Simulation summary

C, two-dimensional crystal, +3% in-plane biaxial strain
functional: Tersoff (force field)
strain-induced change in total energy: 52.84 meV per atom
mean normal membrane stress (tension positive): 9.776 N/m